First-principles data

Compound	Symmetry	System	Functional	Remark	Result
W7Mo5	Cmmm	-	r2SCAN	-	density of states within about 0.4 eV of the Fermi level 0.512 states/eV per atom
NiAgAl₂	P4/mmm	substitutional Fe impurity at the Ni site (Fe_Ni), 1 in 8	OFR2	-	density of states within about 0.4 eV of the Fermi level 0.293 states/eV per atom; spin polarisation near the Fermi level -2.56 %; largest spin moment on one atom 1.415 μB
Y2Ir4RhB4	Fmmm	-	r2SCAN-L	doubtful: the average over energy may be far from the value at the Fermi level itself, and can even change the other way	density of states within about 0.4 eV of the Fermi level 0.271 states/eV per atom
Ba₃Sr₃Ca₈	P-1	neutral missing Ba atom (v_Ba) (next to 2 Ba, 6 Ca and 4 Sr), 28-atom cell	r2SCAN+rVV10	-	density of states within about 0.4 eV of the Fermi level 1.271 states/eV per atom
In2SnBi2	C2/m	-	r2SCAN	doubtful	density of states within about 0.4 eV of the Fermi level 0.378 states/eV per atom
Ba₃CaMg₄	P4/mmm	-	BEEF-vdW	-	density of states within about 0.4 eV of the Fermi level 0.976 states/eV per atom
CaLa₉Y₂	P4/mmm	neutral missing La atom (v_La) (site 4 of 4), 24-atom cell	TM	-	density of states within about 0.4 eV of the Fermi level 1.577 states/eV per atom
Pt₅SnSb	P4/mmm	neutral missing Pt atom (v_Pt) (10-fold site), 28-atom cell	r2SCAN+D3(BJ)-ATM	-	density of states within about 0.4 eV of the Fermi level 0.363 states/eV per atom